Simulation summary

Within ωB97M-V/SMD//B3LYP-D4, OH⁻ attack on a SiF3-OSiF3 cluster representing SiO2 with Si–O bond rupture in aqueous medium (3 additional explicit water molecules, 1 M etchant, associative mechanism) (remark: this method missed its lab check; no saddle was found, so a constrained structure stands in for it) is found to have an electronic energy of the Si–O bond-forming first transition state with respect to the separated reactants of -26.9 kJ mol⁻¹.

Within ωB97M-V/SMD//B3LYP-D4, the aqueous oxidation of the Si-Si bond of Si(SiH3)F2-SiH3 (a cluster model of silicon) by HO2⁻ (3 further explicit waters, etchant at 1 mol/L, multistep oxidation) (remark: this method missed its lab check; no saddle was found, so a constrained structure stands in for it) is found to have an electronic energy of the Si–O bond-forming first transition state with respect to the separated reactants of -35.0 kJ mol⁻¹.

Within ωB97M-V/SMD//B3LYP-D4, the aqueous cleavage of the Si-N bond of Si(NH2)F2-NHSiH3 (a cluster model of silicon nitride) by H3PO4 (3 further explicit waters, etchant at 1 mol/L, associative path) (remark: this method missed its lab check; the vibrations don't confirm a saddle) is found to have an electronic energy of the Si–O bond-forming first transition state with respect to the separated reactants of -34.0 kJ mol⁻¹.

NH2O⁻ attack on a GeH2(SiH3)-SiH3 cluster representing SiGe with Ge–Si bond rupture in aqueous medium (explicit solvation by 3 extra waters, 1 molar etchant, direct channel, not via an adduct) was studied in ωB97M-V/SMD//B3LYP-D4 (remark: this method missed its lab check; no saddle was found, so a constrained structure stands in for it), where its electronic energy of the first transition state relative to the separated reactants (Ge-O forms and Ge-Si breaks) equals 57.5 kJ/mol.

Within ωB97M-V/SMD//B3LYP-D4, attack of H2O2 on the oxidized zirconium nitride surface model Zr(OH)3-NHZr(OH)3 in water that cleaves Zr–N and leaves O–O intact (3 added explicit waters, c(etchant) = 1 mol/L, via initial addition of the new group to the metal) (remark: this method missed its lab check; no saddle was found, so a constrained structure stands in for it; includes the metal's uptake of water; the metal may hold too few waters; forms with a further bridge, which can be much lower, were left out) is found to have an electronic energy of the Zr–O bond-forming first transition state with respect to the separated reactants of -164.3 kJ mol⁻¹ and an E_el(TS4, Zr–N cleavage) − E_el(separated reactants) of -168.6 kJ mol⁻¹.

the aqueous cleavage of the Si-N bond of SiF3-NHSiH3 (a cluster model of silicon nitride) by HF with H3O⁺ (3 further explicit waters, etchant at 1 mol/L, its parts already together, associative path) was studied in ωB97M-V/SMD//B3LYP-D4 (remark: this method missed its lab check; the vibrations don't confirm a saddle), where its TS1 electronic energy relative to infinitely separated reactants (Si-F bond forming, H transferring) equals -25.8 kJ mol⁻¹.

Within ωB97M-V/SMD//B3LYP-D4, the oxidation of the In–P bond in In(OH)2(H2O)-PH2 (a cluster model of InP) by aqueous H2O2 in the presence of H3O⁺ (3 additional explicit water molecules, 1 M preassociated etchant, stepwise oxidation) (remark: this method missed its lab check; probably too high, as this functional overestimates saddles with a long O-O bond; includes the metal's uptake of water; the metal may hold too few waters) is found to have an electronic energy of the first transition state relative to the separated reactants (P-O forms, O-O breaks and 2 H transfers) of -6.8 kJ/mol.

the hydrolysis of the B–F bond in [B(OH)F2–F]⁻ by H2O in aqueous solution (3 further explicit waters, in pure water, dissociative path) was studied in ωB97M-V/SMD//B3LYP-D4 (remark: this method missed its lab check; no saddle was found, so a constrained structure stands in for it), where its electronic energy of the first transition state relative to the separated reactants (B-F breaks) equals 57.2 kJ/mol and its electronic energy of the second transition state relative to the separated reactants (B-O forms and H transfer) equals 46.6 kJ/mol.

Within ωB97M-V/SMD//B3LYP-D4, the reaction of HF2⁻ with Ge(GeH3)2(OH)-H (a germanium cluster model) in water that breaks the Ge–H bond (3 additional explicit water molecules, 1 M etchant, associative mechanism) (remark: this method missed its lab check; no saddle was found, so a constrained structure stands in for it) is found to have an electronic energy of the Ge–F bond-forming first transition state with respect to the separated reactants of 0.4 kJ mol⁻¹.

the aqueous cleavage of the Ge-Ge bond of GeH(GeH3)F-GeH3 (a cluster model of germanium) by F⁻ (3 further explicit waters, etchant at 1 mol/L, associative path) was studied in ωB97M-V/SMD//B3LYP-D4 (remark: this method missed its lab check; no saddle was found, so a constrained structure stands in for it), where its electronic energy of the Ge–F bond-forming first transition state with respect to the separated reactants equals -29.5 kJ mol⁻¹.

the aqueous cleavage of the Si-Si bond of Si(SiH3)F2-SiH3 (a cluster model of silicon) by HO2⁻ (keeping its O-O bond) (3 further explicit waters, etchant at 1 mol/L, associative path) was studied in ωB97M-V/SMD//B3LYP-D4 (remark: this method missed its lab check; no saddle was found, so a constrained structure stands in for it), where its electronic energy of the Si–O bond-forming first transition state with respect to the separated reactants equals -31.6 kJ mol⁻¹.

the aqueous-phase reaction of HF2⁻ with Ge(GeH3)2F-GeH3 (Ge cluster model) that breaks the Ge-Ge bond (3 additional explicit water molecules, 1 M etchant, associative mechanism) was studied in ωB97M-V/SMD//B3LYP-D4 (remark: this method missed its lab check; no saddle was found, so a constrained structure stands in for it), where its electronic energy of the Ge–F bond-forming first transition state with respect to the separated reactants equals -12.8 kJ mol⁻¹.

Ge–Si hydrolysis (cluster: Ge(SiH3)2F-SiH3, model for: SiGe, reagent and solvent: water) (extra explicit H2O: 3, medium: pure water, mechanism: associative) was studied in ωB97M-V/SMD//B3LYP-D4 (remark: this method missed its lab check; no saddle was found, so a constrained structure stands in for it), where its electronic energy of the Ge–O bond-forming first transition state with respect to the separated reactants equals -13.5 kJ mol⁻¹.

Within ωB97M-V/SMD//B3LYP-D4, the reaction of the F⁻ anion with GeH(GeH3)(SiH3)–SiH3 (model compound for SiGe) that cleaves the Ge–Si linkage in water (explicit solvation by 3 extra waters, 1 molar etchant, direct channel, not via an adduct) (remark: this method missed its lab check; no saddle was found, so a constrained structure stands in for it) is found to have an electronic energy of the first transition state relative to the separated reactants (Ge-F forms and Ge-Si breaks) of 115.2 kJ/mol and a second-transition-state electronic energy ΔE measured from the isolated reactants (Ge–O bond making) of 116.1 kJ mol⁻¹.

the splitting of the Si-H bond of the SiGe model compound Si(GeH3)2F-H by the F⁻ anion in water (3 additional explicit water molecules, 1 M etchant, associative mechanism) was studied in ωB97M-V/SMD//B3LYP-D4 (remark: this method missed its lab check; no saddle was found, so a constrained structure stands in for it), where its electronic energy of the Si–F bond-forming first transition state with respect to the separated reactants equals -28.8 kJ mol⁻¹.

the aqueous oxidation of the Ge-Si bond of GeF3-SiH3 (a cluster model of SiGe) by H2O2 (3 further explicit waters, etchant at 1 mol/L, multistep oxidation) was studied in ωB97M-V/SMD//B3LYP-D4 (remark: this method missed its lab check; no saddle was found, so a constrained structure stands in for it), where its electronic energy of the first transition state relative to the separated reactants (Si-O forms, Ge-Si breaks and 2 H transfers) equals -18.3 kJ/mol.

Within ωB97M-V/SMD//B3LYP-D4, the aqueous cleavage of the Si-O bond of SiF3-OSiF3 (a cluster model of SiO2) by F⁻ (3 further explicit waters, etchant at 1 mol/L, associative path) (remark: this method missed its lab check; no saddle was found, so a constrained structure stands in for it) is found to have an electronic energy of the Si–F bond-forming first transition state with respect to the separated reactants of -20.7 kJ mol⁻¹.

Within ωB97M-V/SMD//B3LYP-D4, the cleavage of the Ge–O bond by H3PO4 in water for the GeF3-OGe(OH)3 cluster model of GeO2 (3 additional explicit water molecules, 1 M etchant, associative mechanism) (remark: this method missed its lab check; no saddle was found, so a constrained structure stands in for it) is found to have a TS1 electronic energy relative to infinitely separated reactants (Ge-O bond forming, H transferring) of -54.6 kJ mol⁻¹.

the aqueous cleavage of the W-O bond of WO2(OH)-OWO2OH (a cluster model of WO3) by HO2⁻ (keeping its O-O bond) (3 further explicit waters, etchant at 1 mol/L, a path on which the metal first binds the new group) was studied in ωB97M-V/SMD//B3LYP-D4 (remark: this method missed its lab check; the vibrations don't confirm a saddle; includes the metal's uptake of water; the metal may hold too few waters; forms with a further bridge, which can be much lower, were left out), where its electronic energy of the W–O bond-forming first transition state with respect to the separated reactants equals -152.0 kJ mol⁻¹.

the aqueous oxidation of the Ga-Sb bond of GaCl2(H2O)-SbH2 (a cluster model of GaSb) by H2O2 (3 further explicit waters, etchant at 1 mol/L, multistep oxidation) was studied in ωB97M-V/SMD//B3LYP-D4 (remark: this method missed its lab check; probably too high, as this functional overestimates saddles with a long O-O bond; includes the metal's uptake of water; the metal may hold too few waters), where its electronic energy of the first transition state relative to the separated reactants (Sb-O forms, O-O breaks and 4 H transfers) equals 61.2 kJ/mol.

Within ωB97M-V/SMD//B3LYP-D4, the aqueous oxidation of the Si-H bond of Si(OSiH3)(SiH3)2-H (a cluster model of silicon's native oxide) by HO2⁻ (3 further explicit waters, etchant at 1 mol/L, multistep oxidation) (remark: this method missed its lab check; no saddle was found, so a constrained structure stands in for it) is found to have an electronic energy of the Si–O bond-forming first transition state with respect to the separated reactants of -34.7 kJ mol⁻¹.

Within ωB97M-V/SMD//B3LYP-D4, the aqueous cleavage of the Si-N bond of Si(NHSiH3)3-NH2 (a cluster model of silicon nitride) by water (helped by NH4⁺) (3 additional explicit water molecules, 1 M etchant, associative mechanism) (remark: this method missed its lab check; the vibrations don't confirm a saddle) is found to have a TS1 electronic energy relative to infinitely separated reactants (Si-O bond forming, H transferring) of -14.4 kJ mol⁻¹.

Ge–Sn hydrolysis (cluster: GeH3-SnH3, model for: GeSn, reagent and solvent: water) (neat H₂O, direct path not via an adduct, 3 added explicit H₂O) was studied in ωB97M-V/SMD//B3LYP-D4 (remark: this method missed its lab check; no saddle was found, so a constrained structure stands in for it; a structure keeps a stray imaginary mode), where its electronic energy of the first transition state relative to the separated reactants (Ge-O forms and Ge-Sn breaks) equals 107.6 kJ/mol.

Within ωB97M-V/SMD//B3LYP-D4, the Si–H bond-breaking reaction of SiH(GeH3)F–H, a cluster model for SiGe, with OH⁻(aq) (3 additional explicit water molecules, 1 M etchant, associative mechanism) (remark: this method missed its lab check; no saddle was found, so a constrained structure stands in for it) is found to have a TS1 electronic energy relative to infinitely separated reactants (Si-O bond forming, H transferring) of -23.9 kJ mol⁻¹ and a ΔE_elec of the Si–H bond-breaking transition state TS2 vs. separated reactants of -27.1 kJ mol⁻¹.

the aqueous cleavage of the Si-Ge bond of SiHF2-GeH3 (a cluster model of SiGe) by OH⁻ (3 further explicit waters, etchant at 1 mol/L, associative path) was studied in ωB97M-V/SMD//B3LYP-D4 (remark: this method missed its lab check; no saddle was found, so a constrained structure stands in for it), where its TS1 electronic energy relative to infinitely separated reactants (Si-O bond forming, H transferring) equals -24.7 kJ mol⁻¹.

aq. Br2 oxidation of In(OH)2(H2O)-NH2 (In-N bond, InN cluster model) (microsolvated by 3 additional H2O, c(etchant) = 1 mol/L, oxidation in multiple steps) was studied in ωB97M-V/SMD//B3LYP-D4 (remark: this method missed its lab check; no saddle was found, so a constrained structure stands in for it; includes the metal's uptake of water; the metal may hold too few waters), where its electronic energy of the N–Br bond-forming first transition state with respect to the separated reactants equals -1.6 kJ mol⁻¹ and its E_el(TS2, Br–Br breaking) − E_el(separated reactants) equals -82.2 kJ mol⁻¹.

HF2⁻ attack on a GeF3-OGe(OH)3 cluster representing GeO2 with Ge–O bond rupture in aqueous medium (3 additional explicit water molecules, 1 M etchant, associative mechanism) was studied in ωB97M-V/SMD//B3LYP-D4 (remark: this method missed its lab check; no saddle was found, so a constrained structure stands in for it), where its TS1 electronic energy relative to infinitely separated reactants (Ge-F bond forming, H transferring) equals -52.3 kJ mol⁻¹.

Within ωB97M-V/SMD//B3LYP-D4, the reaction in water of the NH2O⁻ anion with the silicon nitride model compound Si(NHSiH3)2F-NHSiH3 to break the Si–N bond (3 additional explicit water molecules, 1 M etchant, associative mechanism) (remark: this method missed its lab check; the vibrations don't confirm a saddle) is found to have an electronic energy of the Si–O bond-forming first transition state with respect to the separated reactants of -33.6 kJ mol⁻¹.

Within ωB97M-V/SMD//B3LYP-D4, the breaking of the germanium–silicon bond of Ge(OSiH3)2(SiH3)-SiH3, a cluster mimicking SiGe covered by its native oxide, by the HF2⁻ ion in water (3 additional explicit water molecules, 1 M etchant, associative mechanism) (remark: this method missed its lab check; no saddle was found, so a constrained structure stands in for it) is found to have an electronic energy of the Ge–F bond-forming first transition state with respect to the separated reactants of -17.1 kJ mol⁻¹, a ΔE_elec of the Ge–Si bond-breaking transition state TS2 vs. separated reactants of 81.6 kJ mol⁻¹ and an electronic energy of the third transition state relative to the separated reactants (Ge-F forms and 2 H transfers) of 75.1 kJ/mol.

Within ωB97M-V/SMD//B3LYP-D4, OH⁻ attack on a GeH2(SiH3)-SiH3 cluster representing SiGe with Ge–Si bond rupture in aqueous medium (explicit solvation by 3 extra waters, 1 molar etchant, direct channel, not via an adduct) (remark: this method missed its lab check; no saddle was found, so a constrained structure stands in for it) is found to have an electronic energy of the first transition state relative to the separated reactants (Ge-O forms, Ge-Si breaks and H transfer) of 59.9 kJ/mol.

the aqueous oxidation of the In-As bond of In(OH)2(H2O)-AsH2 (a cluster model of InAs) by HO2⁻ (3 further explicit waters, etchant at 1 mol/L, multistep oxidation) was studied in ωB97M-V/SMD//B3LYP-D4 (remark: this method missed its lab check; probably too high, as this functional overestimates saddles with a long O-O bond; includes the metal's uptake of water; the metal may hold too few waters), where its electronic energy of the first transition state relative to the separated reactants (As-O forms and O-O breaks) equals 23.4 kJ/mol.

Within ωB97M-V/SMD//B3LYP-D4, the cleavage of the Ge-O bond in the Ge model cluster GeH(GeH3)2-OH by aqueous H3PO4 (3 additional explicit water molecules, 1 M etchant, associative mechanism) (remark: this method missed its lab check; no saddle was found, so a constrained structure stands in for it) is found to have an electronic energy of the Ge–O bond-forming first transition state with respect to the separated reactants of -9.0 kJ mol⁻¹ and a ΔE_elec of the Ge–O bond-breaking transition state TS2 vs. separated reactants of -41.4 kJ mol⁻¹.